We ran HSE on AuNi2Sn in I4/mmm, #139 and found that its electronic density of states near the Fermi level (within about 0.2 eV) is 0.337 states/eV per atom.
We ran r2SCAN+rVV10 on the (010) surface of Ti2Ni2GeSi in Pmc21 (7.0 Å film) and found that its surface formation energy is 2.68 J m-2.
We ran GGA-PBEsol on Ni_Mg in ilmenite-type GeMgO3 (1 in 8) and found that its strong-absorption onset (α = 10 μm⁻¹) is 4.249 eV, its reflectance R at λ = 589 nm is 11.78 %, its refractive index n (λ = 589 nm) is 2.045, its extinction coefficient at 589 nm is 0.000, its refractive index n (λ = 193 nm) is 2.204 and its extinction coefficient at 193 nm is 0.496.
When Al2As6Ga6NP in Amm2, #38 is calculated with MS0 (remark: doubtful: it includes the strain energy of another functional's geometry), the excess enthalpy over a mechanical mixture of Pmm2 Ga3AlPAs3 and Pmm2 Ga3AlNAs3 is -1.891 meV/atom.
We ran rVV10 on Sb_S (site 2 of 3) in MoS6Se2Ta3 in Imm2, #44 (1 in 12) and found that its substitution energy E_sub is 2.62 eV.
We ran HSE on CoGeMo(001) surface in Pnma, #62 (6.9 Å film) and found that its electronic density of states near the Fermi level (within about 0.2 eV) is 0.534 states/eV per atom.
We ran r²SCAN on AgCu6(110) surface in Immm, #71 (8.4 Å film) and found that its average nearest-neighbour interatomic distance is 2.509 angstrom, its film thickness measured between the outermost atomic centers is 6.690 angstrom and its min. internuclear distance is 2.480 angstrom.
We ran BLYP on InPdPt in C2/m, #12 and found that its electronic density of states near the Fermi level (within about 0.2 eV) is 0.312 states/eV per atom.